DFT results

Compound & Space group & Case & Functional & Remark & Result \\
\hline
Sn₃Ge₄Si₃ & Cm & (112̄0) biaxial strain, ε = +2% & vdW-DF-C09 & - & ΔE vs. the undeformed cell 8.040 meV per atom; mean in-plane normal stress in the tension-positive convention 2.224 GPa \\
In3Ga4P7 & R3m & -4.5% biaxial strain in the (0001) plane & GFN1-xTB (tight binding) & - & ΔE vs. the undeformed cell 45.06 meV per atom; mean in-plane normal stress in the tension-positive convention -7.130 GPa \\
PbSe (lead monoselenide) & Cmcm & +2.4% strain along the [100] axis, no transverse cell relaxation & DFT (LDA) & - & ΔE vs. the undeformed cell 4.497 meV per atom; uniaxial stress (+ tensile, − compressive) 2.138 GPa \\
AlIn₂Sc₂N₅ & R3m & (0001) biaxial strain, ε = -1.2% & PET-OMat-S (machine-learned potential) & - & ΔE vs. the undeformed cell 4.625 meV per atom; mean in-plane normal stress in the tension-positive convention -5.520 GPa \\
SnTe₂ (tin ditelluride) & Fd3̄m & +3% equibiaxial strain in (001), other strain components zero & PBE+D3(BJ) & doubtful & ΔE vs. the undeformed cell 9.305 meV per atom \\
Al₇Pt₃MoW & P312 & -4.5% equibiaxial strain in (112̄0), other strain components zero & PET-OMat-S (machine-learned potential) & - & ΔE vs. the undeformed cell 81.16 meV per atom; mean in-plane normal stress in the tension-positive convention -21.12 GPa \\
TiCrSiN & R3m & +2% equibiaxial strain in (0001), other strain components zero & MACE-MPA-0 (machine-learned potential) & - & ΔE vs. the undeformed cell 8.547 meV per atom; mean in-plane normal stress in the tension-positive convention 5.810 GPa \\
AlGaB₂N₄ & Amm2 & +2% strain along the [100] axis, no transverse cell relaxation & vdW-DF-cx & - & ΔE vs. the undeformed cell 5.361 meV per atom; uniaxial stress (+ tensile, − compressive) 9.995 GPa \\
NiCoSi₄ & R3̄m & (101̄0) biaxial strain, ε = +2% & GFN1-xTB (tight binding) & - & ΔE vs. the undeformed cell 4.836 meV per atom; mean in-plane normal stress in the tension-positive convention 2.605 GPa \\
SnGeSSe₃ & Pm & (001) biaxial strain, ε = +2.4% & PET-MAD-S 1.6+D3(BJ) (machine-learned potential) & - & ΔE vs. the undeformed cell 11.60 meV per atom; mean in-plane normal stress in the tension-positive convention 3.131 GPa \\
A15-type V₃Ge & - & (001) biaxial strain, ε = -4.5% & PET-OMat-S (machine-learned potential) & - & ΔE vs. the undeformed cell 46.26 meV per atom; mean in-plane normal stress in the tension-positive convention -14.74 GPa \\
W₂S₃Se & - & sheet, both in-plane lattice constants changed by +1.5% & PET-OMat-S (machine-learned potential) & - & ΔE vs. the undeformed cell 6.486 meV per atom; avg. in-plane σ_2D (tension > 0) 2.258 N/m \\
Ba4CaO5 & I4/mmm & +0.8% biaxial strain in the (100) plane & PET-OMat-S+D3(BJ) (machine-learned potential) & - & ΔE vs. the undeformed cell 1.044 meV per atom; mean in-plane normal stress in the tension-positive convention 0.982 GPa \\
Co₃Mn & R3̄m & (0001) biaxial strain, ε = -1.5% & MEAM (force field) & - & ΔE vs. the undeformed cell 6.404 meV per atom; mean in-plane normal stress in the tension-positive convention -6.239 GPa \\
Ti₂Zr₃Hf₃O₁₆ & C2 & +1% equibiaxial strain in (010), other strain components zero & DFT-PBE & - & ΔE vs. the undeformed cell 2.531 meV per atom; mean in-plane normal stress in the tension-positive convention 3.931 GPa \\
Ti3Pt2NiGe3 & I-4m2 & +3.6% biaxial strain in the (001) plane, other dimensions held & PET-OMat-S (machine-learned potential) & - & ΔE vs. the undeformed cell 40.01 meV per atom; mean in-plane normal stress in the tension-positive convention 9.604 GPa \\
L10 TiGa & P4/mmm & +2.4% biaxial strain in the (001) plane, other dimensions held & SevenNet-0 (machine-learned potential) & - & ΔE vs. the undeformed cell 12.25 meV per atom; mean in-plane normal stress in the tension-positive convention 4.820 GPa \\
Zr₂TiY & P3m1 & (0001) biaxial strain, ε = -1% & PET-OMAD-S (machine-learned potential) & - & ΔE vs. the undeformed cell 2.036 meV per atom; mean in-plane normal stress in the tension-positive convention -1.468 GPa \\
ZrGeO4 & Cmmm & +3% uniaxial strain along [100], other dimensions held & PET-OMAD-S (machine-learned potential) & - & ΔE vs. the undeformed cell 12.47 meV per atom; uniaxial stress (+ tensile, − compressive) 11.52 GPa \\
tetragonal BaTiO3 & P4mm & +0.8% biaxial strain in the (110) plane & rigid-ion Morse (force field) & doubtful & ΔE vs. the undeformed cell 1.771 meV per atom; mean in-plane normal stress in the tension-positive convention 2.716 GPa \\
Nb₂TaZrN₄ & Pmm2 & (001) biaxial strain, ε = -1.2% & SevenNet-l3i5 (machine-learned potential) & - & ΔE vs. the undeformed cell 4.949 meV per atom; mean in-plane normal stress in the tension-positive convention -5.958 GPa \\
Hf₂GeSiO₈ & I4̄ & +1.6% equibiaxial strain in (001), other strain components zero & SevenNet-l3i5 (machine-learned potential) & - & ΔE vs. the undeformed cell 9.055 meV per atom; mean in-plane normal stress in the tension-positive convention 8.615 GPa \\
Pb₅SSe₄ & I4/mmm & -2.25% equibiaxial strain in (110), other strain components zero & DFT-PBEsol & - & ΔE vs. the undeformed cell 14.82 meV per atom; mean in-plane normal stress in the tension-positive convention -3.924 GPa \\
Ni₄GeSi₃ & Amm2 & (001) biaxial strain, ε = +0.75% & GFN1-xTB (tight binding) & - & ΔE vs. the undeformed cell 0.694 meV per atom; mean in-plane normal stress in the tension-positive convention 0.758 GPa \\